Zr3CuAu2Ga3Sn3 (No. 2), -3% biaxial strain parallel to (010)
functional: HISS
density of states within about 0.4 eV of the Fermi level: 0.298 states/eV per atom
energy relative to the unstrained cell: 18.96 meV/atom
mean in-plane stress, positive in tension: -5.536 GPa

Pt4AgTiCu4 (No. 47), at 5 GPa
functional: DFT (r2SCAN)
density of states within about 0.2 eV of the Fermi level: 0.472 states/eV per atom

ZrTiPd (No. 129), -0.8% biaxial strain parallel to (001)
functional: EAM (force field)
remark: doubtful: it relaxed to a cell whose proportions differ from the given one's by over 8%
volume: 19 Å³/atom

Na4In2PSb (No. 38), using the Na4Ag2PSb cell parameters
functional: PET-OMat-S (machine-learned potential)
remark: without LO-TO splitting
highest zone-center phonon frequency: 237 cm-1

zinc-blende SiGe, +1% biaxial strain parallel to (110)
functional: hybrid DFT (HSE06)
theoretical smallest direct gap: 2.305 eV

BaAu2HfSe3S (No. 1)
functional: DD-RSH-CAM
theoretical smallest direct gap: 2.156 eV

SnSi5 (I-4m2)
functional: BEEF-vdW
hole mass (harmonic mean over directions): 0.191 m_e
shear modulus (Hill average): 53.05 GPa
Young's modulus (Hill average): 129.2 GPa
elastic constant C11: 155.2 GPa
elastic constant C12: 24.35 GPa

Mg2La3Ag (P4/mmm)
functional: PET-OMat-S (machine-learned potential)
volume: 30 Å³/atom

IrPdCuGa (No. 216)
functional: PET-MAD-S 1.6 (machine-learned potential)
longitudinal speed of sound in a polycrystal: 4.683 km/s
transverse speed of sound in a polycrystal: 2.203 km/s
elastic Debye temperature: 311.0 K

In2AlN3 (P-3m1), -2.4% biaxial strain in the (0001) plane, other dimensions held
functional: SCAN
energy relative to the unstrained cell: 25.05 meV/atom
mean in-plane stress, positive in tension: -14.49 GPa

ScGeSe3 (No. 36), -0.5% biaxial strain parallel to (010)
functional: r²SCAN+rVV10
longest distance from Se to its first shell of neighbours: 3.034 Å
strain normal to the (010) plane: 0.415 %

BaNiBiO6 (No. 149), using the BaPtBiO6 cell parameters
functional: hybrid DFT (HSE06)
remark: doubtful: the run may have ended in a false, metastable or unconverged electronic or spin state
density of states within about 0.2 eV of the Fermi level: 0.338 states/eV per atom

AgTaNb2W4 (No. 12)
functional: DFT (PBEsol)
lowest optical phonon at the zone centre (negative if imaginary): 81.01 cm⁻¹
electron-phonon coupling constant λ: 0.563
electrons' mean free path at 300 K: 4.813 nm

CaAuCu4 (No. 216)
functional: DFT (PBEsol)
remark: without LO-TO splitting
highest zone-center phonon frequency: 283 cm-1

MoZr3STe7 (No. 156)
functional: rVV10
volume: 29 Å³/atom

Ti4RuAg (No. 123)
functional: HSE03
remark: without LO-TO splitting
highest zone-center phonon frequency: 347 cm-1